formula, symmetry, case, theory, result
In7Te10, No. 155, -, r2SCAN+rVV10, calculated direct band gap 1.37 eV
Li5TaO5, No. 12, -, DFT-r2SCAN, mh* along the heaviest direction 10.49 m_e; splitting between the top two valence bands at the VBM 0.26 eV; minimum splitting between the top two valence bands near the VBM 0.05 eV; energy separation between the VBM and the opposite-spin valence band edge 0.00 eV
BaTa2Nb2O6, No. 123, -, DFT-r2SCAN, calculated band gap 0.0 eV
L21 Pd2ZrSn, -, (111) surface, DFT-r2SCAN, work function 4.7 eV
ZnZrNb2O8, No. 15, -, r2SCAN+rVV10, incompressibility 153 GPa
BiCuSb14Te24, No. 8, -, r2SCAN+rVV10, incompressibility 32 GPa
Sc2SeS2, No. 71, -, DFT-r2SCAN, incompressibility 61 GPa
GdPdIn, No. 189, -, DFT-r2SCAN, modulus of rigidity (G) 34 GPa; modulus of elasticity in tension 91 GPa
Pt8Ag, P-31m, interstitial B, DFT-r2SCAN, B binding energy (one added atom) 0.76 eV; relaxation volume Ω_rel of an interstitial boron atom 9.4 Å³; change in total magnetic moment of the cell on adding one B atom 0.00 μB
Pd2S3, No. 59, -, r2SCAN+rVV10, calculated direct band gap 0.58 eV; calculated Eg (with SOC) 0.23 eV
Hf3SnO8, No. 1, -, DFT-r2SCAN, stabilisation energy of the self-trapped hole relative to the delocalised hole 0.61 eV; self-trapped hole level depth 1.70 eV; STH level depth on oxygen 1.70 eV
Y2Hf2N3, No. 12, -, DFT-r2SCAN, theoretical density 9.03 g cm⁻³; E_hull (compound itself excluded from the hull) 45 meV atom⁻¹; energy of cohesion 6.72 eV per atom; density of states at the Fermi level 0.29 per eV per atom
Sr2InN, No. 63, -, DFT-r2SCAN, modulus of rigidity (G) 25 GPa; modulus of elasticity in tension 62 GPa
SiNF, No. 31, -, DFT-HSE06, calculated direct band gap 6.86 eV
K3SbSeS3, No. 36, -, "the study of doping limits (r2SCAN, against HSE06's band edges)", CBM energy minus n-type Fermi-level pinning energy 0.702 eV
Hf(CN2)2, No. 60, -, "the study of doping limits (r2SCAN, against HSE06's band edges)", CBM energy minus n-type Fermi-level pinning energy 0.38 eV; p-type Fermi-level pinning energy above the valence-band maximum 0.83 eV; larger of the doping-limit offsets EC − E_lim(n) and E_lim(p) − EV 0.83 eV